At the SevenNet-l3i5 (machine-learned potential) level, Fe4CoMn4 (No. 139) shows an E_f of -0.04 eV/atom. According to HSE06 hybrid DFT, Hf3WCo2Ge3 (No. 38) has a DOS within ~0.2 eV of EF of 0.318 states/eV per atom. According to r2SCAN meta-GGA, Ti8Ru3Pd (P4/mmm) has a cell volume per atom of 15.3 Å^3/atom. According to r2SCAN+rVV10, La3In2Ga (No. 164) (+1.6% biaxial strain in the (11-20) plane) has a DOS within ~0.2 eV of EF of 0.469 states/eV per atom, an E_strained − E_unstrained of 5.209 meV atom⁻¹ and a ⟨σ∥⟩ (tension positive) of 1.709 GPa. At the HSE06 hybrid DFT level, Sc6CuAuAl4 (No. 139) shows a DOS within ~0.4 eV of EF of 0.425 states/eV per atom, a polycrystalline shear modulus in the Voigt-Reuss-Hill approximation of 49.60 GPa, a Young's modulus (Voigt–Reuss–Hill average) of 125.0 GPa, a c11 of 177.7 GPa, a c12 of 18.54 GPa and a c13 of 69.46 GPa. According to r2SCAN meta-GGA, Ba2Nb5O9 (No. 123) (+2.25% biaxial strain in the (100) plane, other dimensions held) has a nearest-neighbor distance averaged over all atoms of 2.184 Å, a shortest bond length from O to its first coordination sphere of 1.991 Å and a maximum distance from O to its first-shell neighbors of 2.246 Å. According to DFT (PBEsol), GePtS3Se (No. 6) has a computed direct band gap of 1.042 eV. According to DFT (PBEsol), CaGeSe2O8 (No. 166) has an E_f of -1.16 eV/atom. According to HSE06 hybrid DFT, CrRh2Te4 (No. 12) has a computed E_gap of 0.00 eV. At the SevenNet-l3i5 (machine-learned potential) level, Sc5Co4Ga (No. 123) shows an E_f of -0.45 eV/atom. At the DFT (PBEsol) level, NaCa4Ta3O12 (No. 229) shows a cell volume per atom of 12.8 Å^3/atom. According to r2SCAN meta-GGA, EuCu (No. 194) has an E_f of -0.14 eV/atom. According to PET-MAD-S 1.6 (machine-learned potential), Nb3Al2Mo4 (No. 164) (-4.5% uniaxial strain along [1-100]) has a cell volume per atom of 16.0 Å^3/atom. According to vdW-DF3-opt1, Y2TaN3O (No. 71) has a cell volume per atom of 13.5 Å^3/atom. According to N12-SX, Ca2Au2AsSb (No. 156) has a DOS within ~0.2 eV of EF of 0.048 states/eV per atom. According to PET-OMat-S (machine-learned potential), pyrite platinum pernitride (+1.5% uniaxial strain along [001]) has a cell volume per atom of 9.6 Å^3/atom. At the DFT (PBEsol) level, Pt8Cd (No. 139) shows a DOS within ~0.2 eV of EF of 1.065 states/eV per atom. At the WC level, CaPbTe2 (P4/mmm) shows an E_f of -1.01 eV/atom. At the r2SCAN meta-GGA level, Mg2La2Sb2O (No. 139) shows a c33 of 143.6 GPa, a c44 of 34.67 GPa, a νH of 0.250, a polycrystalline longitudinal sound velocity of 4.665 km/s, a transverse sound velocity vt of the polycrystalline aggregate of 2.693 km/s and a Debye temperature from elastic wave velocities of 310.9 K. According to r2SCAN meta-GGA, NpCo2 (No. 227) has a DOS within ~0.2 eV of EF of 1.568 states/eV per atom. At the HSE06 hybrid DFT level, CaPb2Te3 (No. 164) shows a computed E_gap of 1.64 eV. At the BEEF-vdW level, Hg3ZnSe2Te2 (R3m) shows an E_f of -0.15 eV/atom. At the HSE06 hybrid DFT level, Pb2CdBeTe4 (No. 156) shows a conduction-band effective mass of 0.54 m_e. At the PBEsol+SOC level, Ba2Ni3Sb2O2 (No. 139) (remark: doubtful) shows a largest local magnetic moment (spin contribution) of 0.559 Bohr magnetons. According to HSE06 hybrid DFT, Hf2TaWS8 (P3m1) (remark: doubtful: it includes the strain energy of another functional's geometry) has an E_f of -1.21 eV/atom. At the HSE06 hybrid DFT level, Au8Ag3 (C2/m) (remark: doubtful: it includes the strain energy of another functional's geometry) shows an E_f of -0.05 eV/atom. At the HSE03 level, Hf3Pd2Al3 (No. 189) shows a DOS within ~0.2 eV of EF of 0.469 states/eV per atom. At the PET-OMat-S (machine-learned potential) level, LaScAl2O6 (No. 164) (+1.5% uniaxial strain along [11-20]) shows a cell volume per atom of 12.2 Å^3/atom. According to DFT (PBEsol), LaHgSbS (No. 166) has an E_f of -1.09 eV/atom. According to PET-MAD-S 1.6+D3(BJ) (machine-learned potential), CuInSi2O6 (No. 146) has a cell volume per atom of 9.6 Å^3/atom. According to BLYP, Ta2V3Rh (R-3m) has a cell volume per atom of 15.7 Å^3/atom. At the r2SCAN+D3(BJ) level, Ge10H16O5 (P1) (at 2 GPa) shows a cell volume per atom of 12.5 Å^3/atom.